Simulation summary

CaHfN2 (space group P4/nmm) by MACE-MPA-0 (machine-learned potential) => mean atomic volume 15.7 Å^3/atom
Fr2PdF5 (space group P4/mmm) by DFT-PBEsol => mean atomic volume 22.6 Å^3/atom
Ti4SeTe7 (space group P3m1) by vdW-DF2 => mean atomic volume 31.5 Å^3/atom
Zr3Pd4Si4 (space group Immm) by r2SCAN+rVV10 => mean atomic volume 16.0 Å^3/atom